Simulation summary

Within hybrid DFT (HSE06), LiLa2AuO2Te2 (space group P-4m2) is found to have a theoretical band gap of 2.14 eV. Within DFT (PBEsol), WN2 (space group P-6m2) is found to have a theoretical band gap of 1.11 eV. Within RS-DDH, KBiSTe (space group P21/m) is found to have a theoretical band gap of 1.73 eV. Ti3V3MoFe (space group R-3) (periodic 2/2 multilayer) was studied in hybrid DFT (HSE06), where its theoretical band gap equals 0.00 eV. Within hybrid DFT (HSE06), ZnIn2GeAs4 (space group I-42m) is found to have a theoretical band gap of 0.62 eV. MgSnSe2 (space group P4/mmm) (periodic 3/3 multilayer) was studied in EV93, where its theoretical band gap equals 0.00 eV. NbCuNi (space group Pma2) (2 + 2 superlattice) was studied in DFT (PBEsol), where its theoretical band gap equals 0.00 eV. Within HSEsol, an isolated sheet of GaSe (bilayer, 0° twist, Se over deeper-lying Se) is found to have a theoretical band gap of 2.19 eV. In2BrCl (space group Pmmm) (3 + 3 superlattice) was studied in HISS, where its theoretical band gap equals 1.99 eV. Within DFT (PBEsol), CoN (space group F-43m) is found to have a theoretical band gap of 0.00 eV. TiMoMgC (space group P63mc) was studied in hybrid DFT (HSE06), where its theoretical band gap equals 0.00 eV. Nb3Ru (space group Cmcm) was studied in OFR2, where its theoretical band gap equals 0.00 eV. Within PBEsol+DMFT, LaScPd2In2 (space group P-3m1) is found to have a theoretical band gap of 0.00 eV. Within DFT (r2SCAN), TiRhCu (space group Cmcm) is found to have a theoretical band gap of 0.00 eV. LuBiO4 (space group C2/c) was studied in DD-RSH-CAM+SOC (remark: doubtful: the result may owe much to the strain of another method's geometry), where its theoretical band gap equals 3.28 eV. SnZnTeSe (space group P3m1) was studied in M06-HF, where its theoretical band gap equals 4.64 eV.